[LAK with a full core hole on r²SCAN geometries] amorphous InGaZnO4, O atom (neighbours Zn at 1.97 Å (which has 4 O), Zn at 2.04 Å (3 O), Zn at 2.07 Å (4 O), In at 2.13 Å (5 O); 2.78 Å from the defect) at an O vacancy (charge 0; the missing O was bonded to 1 Ga and 2 Zn; nearest metals Zn at 1.6 Å, Ga at 1.7 Å, Zn at 1.8 Å, Zn at 2.7 Å and Zn at 3.3 Å), 1 eV broadening, energy scale calibrated to ZnO's measured peak (remark: such values missed their lab check; a learned potential made the glass): X-ray absorption onset E_onset at the O K edge (0.25 Mb criterion) = 532.04 eV, center of mass of the O K-edge XAS spectrum between 528 and 548 eV = 538.32 eV, O K-edge XANES peak energy (peak 1 of 5) = 533.4 eV, O K-edge NEXAFS peak energy (2nd peak out of 5) = 534.7 eV, photon energy at the 3rd of 5 O K-edge absorption maxima = 537.1 eV, O K-edge XAS peak position (4th of 5 peaks) = 544.0 eV
[rev-vdW-DF2] HMe-amd adsorbed on Al/Co-terminated CoAl(110), HMe-amd: N,N'-dimethylacetamidine: ΔE_ZPE,ads = 0.07 eV, net atoms-in-molecules (AIM) charge of the adsorbate = -0.67 e, Δφ on adsorption at 0.91 nm² per adsorbate = -1.43 eV, ω_max of the adsorbate (harmonic) = 3283 1/cm